Computed values

- Ni<sub>2</sub>H in P-3m1, (10-11) surface, film 9.6 angstroms in thickness: r2SCAN+rVV10 magnetization M 0.31 Bohr magnetons per atom
- VGeSb in P4/nmm, (100) surface, film 9.0 angstroms in thickness: DFT (r2SCAN) magnetization M 0.27 Bohr magnetons per atom
- BaReF6 in R-3m, (11-20) surface, 11.2 Å film: HISS magnetization M 0.38 Bohr magnetons per atom
- In<sub>2</sub>AuCoSb<sub>2</sub>, (11-20)-cut slab, ≈9-Å-thick layer with the outermost In substituted by Ag, indices in the ordered crystal's lattice basis: DFT (PBEsol) magnetization M 0.07 Bohr magnetons per atom
- FeB in Cmcm, (100) surface, 8.5 Å film: MS-B86bl magnetization M 0.84 Bohr magnetons per atom
- Ti<sub>2</sub>NiZn<sub>5</sub> in I4/mmm, (100) surface, film 3.8 angstroms in thickness: PBEsol+SOC magnetization M 0.31 Bohr magnetons per atom
- Co<sub>4</sub>PtAl<sub>5</sub> in P4/mmm, (110) surface, film 5.9 angstroms in thickness: DFT (r2SCAN) magnetization M 0.33 Bohr magnetons per atom
- PrTeCl in P4/nmm: DFT (r2SCAN) magnetization M 0.67 Bohr magnetons per atom
- Fe2P2O7 in P21/c, (010) surface, 9.8 Å film: DFT (PBEsol) magnetization M 0.73 Bohr magnetons per atom
- FeAuZn in P4/nmm, (110) surface, film 8.3 angstroms in thickness: DFT (r2SCAN) magnetization M 0.92 Bohr magnetons per atom
- ZnVO<sub>3</sub> in Pnma: DFT (PBEsol) magnetization M 0.20 Bohr magnetons per atom
- FeCo<sub>5</sub>Zn<sub>2</sub> in I4/mmm, (100) surface, film 7.9 angstroms in thickness: DFT (PBEsol) magnetization M 1.24 Bohr magnetons per atom
- cobalt pyrovanadate (Co<sub>2</sub>V<sub>2</sub>O<sub>7</sub>) in C2/m: HSEsol magnetization M 0.55 Bohr magnetons per atom
- L12 Fe<sub>3</sub>Ga: hybrid DFT (HSE06) magnetization M 2.03 Bohr magnetons per atom
- perovskite YRuO<sub>3</sub>, (001) surface, film 5.1 angstroms in thickness: HSEsol magnetization M 0.60 Bohr magnetons per atom
- ErTl in Pm-3m: DFT (PBEsol) magnetization M 1.21 Bohr magnetons per atom
- EuCu<sub>2</sub>Ge<sub>2</sub> in Fmmm: DFT (r2SCAN) magnetization M 1.35 Bohr magnetons per atom
- CoOsF6 in R-3, (11-20) surface, 10.4 Å film: hybrid DFT (HSE06) magnetization M 0.62 Bohr magnetons per atom
- Ti2Cr2CN3 in R-3m, (11-20) surface, 7.4 Å film: hybrid DFT (HSE06) magnetization M 0.58 Bohr magnetons per atom
- rutile chromium dioxide in P4<sub>2</sub>/mnm: DFT (PBEsol) magnetization M 0.67 Bohr magnetons per atom; vs lab value: saturation moment per atom = 0.67 μB (rutile, magnetization)
- RhAgP<sub>2</sub>O<sub>8</sub> in C2/m: DFT (r2SCAN) magnetization M 0.07 Bohr magnetons per atom
- FeCo<sub>8</sub> in I4/mmm, (100) surface, film 3.7 angstroms in thickness: hybrid DFT (HSE06) (remark: doubtful: the run may have ended in a false, metastable or unconverged electronic or spin state) magnetization M 2.15 Bohr magnetons per atom
- PuCoC<sub>2</sub> in Amm2, (010) surface, film 6.7 angstroms in thickness: DFT (r2SCAN) (remark: doubtful) magnetization M 1.19 Bohr magnetons per atom
- Co<sub>2</sub>FeGe in Pm-3m: MS-PBEl magnetization M 1.49 Bohr magnetons per atom; vs lab value: Co2FeGe (L2_1, Fm-3m): saturation moment per atom = 1.43 μB
- WFe<sub>3</sub> in Pm-3m, (111) surface, film 6.2 angstroms in thickness: DFT-LDA magnetization M 0.44 Bohr magnetons per atom
- PtNi8 in I4/mmm, (100) surface, 7.5 Å film: HSEsol (remark: doubtful: the cells may be in different spin or electronic states, so their differences needn't come from the stated change) magnetization M 0.82 Bohr magnetons per atom
- InMnF<sub>3</sub> in Ama2, (010) surface, film 13.5 angstroms in thickness: HISS (remark: not the ground state) magnetization M 1.00 Bohr magnetons per atom
- CsNiI3 in P63/mmc, (10-10) surface, 13.7 Å film: DFT (PBEsol) (remark: not the ground state) magnetization M 0.40 Bohr magnetons per atom
- CoNi<sub>4</sub> in C2/m: BLYP magnetization M 0.84 Bohr magnetons per atom
- MnFe<sub>2</sub>Co<sub>3</sub> in Cmmm, (010) surface, film 6.0 angstroms in thickness: DFT (PBEsol) magnetization M 2.11 Bohr magnetons per atom
- cobalt pyrophosphate (Co<sub>2</sub>P<sub>2</sub>O<sub>7</sub>) in C2/m, (110) surface, film 15.0 angstroms in thickness: HSE12 magnetization M 0.55 Bohr magnetons per atom
- V<sub>4</sub>GaGe in P4/mmm, (101) surface, film 11.7 angstroms in thickness: DFT (PBEsol) magnetization M 0.18 Bohr magnetons per atom